Calculated properties

Formula & Symmetry & Theory & Bulk modulus [GPa] \\
\hline
Mn$_{2}$Tb & Cmcm & r2SCAN & 54 \\